Task: estimate the GFN1-xTB (tight binding) result for B4As3P (P-43m).
Answer: electron effective mass 0.36 mₑ

Task: estimate the HSE result for MgZrRhAl (F-43m).
Answer: electron effective mass 0.72 mₑ

Task: estimate the HISS result for ordered In0.6Ga0.4As (Imm2).
Answer: electron effective mass 0.05 mₑ
Experimentally, In0.6Ga0.4As (alloy, F-43m) has an electron mass of 0.038 m_e (300 K, n-type, n = 1e18 to 1e19 cm-3, infrared reflectivity).

Task: estimate the rVV10 result for W3Te2S4 (P1).
Answer: electron effective mass 0.71 mₑ

Q: What does r²SCAN give for CaAl2SiGeO8 (P3)?
A: The electron effective mass is 0.47 mₑ.

Task: estimate the r²SCAN result for Ra2SrWO6 (C2/m) (remark: doubtful).
Answer: electron effective mass 0.75 mₑ

Q: What does r²SCAN give for InGa3Al2Sb6 (Cm)?
A: The electron effective mass is 0.04 mₑ.

Task: estimate the r²SCAN result for Rb5H4Cl (Immm).
Answer: electron effective mass 0.60 mₑ

Q: What does r2SCAN+D4 give for CsK2AsO4 (I-42m)?
A: The electron effective mass is 0.44 mₑ.

Q: What does r²SCAN give for PbMgSnSe3 (Imm2)?
A: The electron effective mass is 0.21 mₑ.

Task: estimate the HSE result for Li2TlAsS4 (I-42m).
Answer: electron effective mass 0.79 mₑ

Task: estimate the GGA-PBEsol result for Mg2SiGeAs4 (I-4) (remark: doubtful).
Answer: electron effective mass 0.11 mₑ

Q: What does r²SCAN give for K2CdSnBr6 (R3)?
A: The electron effective mass is 0.40 mₑ.

Task: estimate the LAK result for Cs3Au2Br (Immm).
Answer: electron effective mass 0.51 mₑ

Q: What does r2SCAN+SOC give for Cs2PbI4 (C2/m)?
A: The electron effective mass is 0.59 mₑ.

Task: estimate the r2SCAN+D3(BJ) result for P2SSe2 (R-3m).
Answer: electron effective mass 0.13 mₑ